Simulation summary

* α-cristobalite SiO2(101) slab terminated by 4.9 single Si–OH groups per nm² of surface, etch step (*O)3SiF + HF(g) + iPrOH(g) → (*O)2SiF2 + *OH + CH3(CH(CH3)(OH))(g) (HF breaking the Si-O back bond, with iPrOH as the proton's relay), in-plane cell area of 1.63 nm²: HSE06-D3(BJ)//r2SCAN+rVV10 with a ωB97M-V cluster correction (remark: r2SCAN+rVV10 missed its lab check on barriers; a higher saddle may lie on the way; a lower path may exist) activation barrier (from the adsorbed state) 1.47 eV, transition-state energy (relative to the separated reactants) 0.10 eV, reverse barrier (from the adsorbed products) 0.69 eV